First-principles data

formula & symmetry & case & method & remark & result \\
\hline
Pca2₁ Hf$_{0.5}$Zr$_{0.5}$O$_{2}$ with 6.25% Sr on cation sites, compensated by vacancies on 3.12% of O sites & - & polar-phase (001) in-plane lattice, ε$_{∥}$ = -2%, this phase in its lowest-energy epitaxial orientation, single quasirandom Hf$_{15}$Zr$_{15}$Sr$_{2}$O$_{62}$ supercell & PBEsol & not checked against measurements & ΔE vs. polar Pca21 film -22.9 meV per formula unit \\
hexagonal niobium disilicide (NbSi$_{2}$) & P6$_{2}$22 & isolated [2-1-10] nanowire with a diameter of 0.59 nm, made, 9 atoms/cell, cell formula Nb$_{3}$Si$_{6}$, 300 K, I ∥ wire axis & PBEsol on rescaled r²SCAN geometries & not checked against measurements; partly reconstructed from the ideal cut; functionals differ widely on its moments & ballistic conductance at E − E$_{F}$ = -0.2 eV 1.33 G₀; ballistic conductance at E − E$_{F}$ = -0.1 eV 1.98 G₀; ballistic conductance at E − E$_{F}$ = +0.1 eV 2.05 G₀; ballistic conductance at E − E$_{F}$ = +0.2 eV 1.07 G₀ \\
monoclinic zirconia & - & C substitutional on O (CO), O site with CN = 3, q = -2, defect conc. 1E20/cm3, excl. free-carrier scattering, direction-averaged & PBEsol (partly with r²SCAN force constants) + T-matrix and Boltzmann transport & the same calculation in r2SCAN missed its lab check on dopants that give free carriers; the defect's scattering is probably a little low; the host's anharmonic force constants fit less well than usual & reduction in lattice thermal conductivity at 300 K 13 %; Δ(1/κ) at 300 K 13 m K/kW \\
non-crystalline In-Ga oxide of metal composition In:Ga = 1:2 & - & In atom (bonded to 5 O; 3.49 Å from the defect) at interstitial H (charge -1; as H on metal; nearest metals Ga at 1.7 Å, In at 2.1 Å, Ga at 2.5 Å, Ga at 3.1 Å and Ga at 3.4 Å) & r2SCAN & such values missed their lab check, which had only other elements; a learned potential made the glass; usually not the lowest form at this charge & nuclear quadrupole interaction constant C_Q(¹¹⁵In) -286 MHz; EFG asymmetry parameter η 0.73 \\
Co & P63/mmc & cleavage through a sheet of Pt on Co sites in the (0001) plane, 4.78 Pt per nm² or 1 per 4 primitive cells of the plane, neutral cell, cut between atomic planes 1.98 Å apart, with Pt on the relaxed surface after cleaving & PBEsol & - & work function Φ (of the face with Pt) 5.3 eV \\
AlH$_{3}$Cl adsorbed on the Al/Ru-terminated RuAl(110) surface & - & - & optB88-vdW//rev-vdW-DF2 & the same calculation in rev-vdW-DF2 missed its lab check & E$_{form}$ (ref. Al(s), HCl(g), H$_{2}$(g)) -3.59 eV \\
α-cristobalite SiO$_{2}$(101) surface with 4.9 single silanol groups/nm² & - & reaction O-AlMe(OiPr)* + N2H4 → O-Al(OiPr)(NHNH2)* + CH4 (co-reactant's ligand exchange; following O-H* + AlMe2(OiPr) → O-AlMe(OiPr)* + CH4; the grafted Al is bonded to one O and one OH of the surface), 1.63 nm² surface cell & r²SCAN+rVV10 & this method missed its lab check on barriers & activation energy from the adsorbed state 1.48 eV; relative energy of the TS (separated reactants = 0) 0.47 eV; reverse barrier from the adsorbed products 1.34 eV \\
bare tetragonal SrTiO3(001), TiO2-ended & - & ordered monolayer of the sulfonic acid C4H10O3S (R-SO3H → RSO3* + H*, R = butyl, H* on a surface anion), areal density 2.2 nm⁻², 2-molecule supercell & rev-vdW-DF2 & this kind of calculation missed its lab check & monolayer thickness (top atom of the uncoated surface to top atom of the molecules, excluding H) 4.8 angstrom \\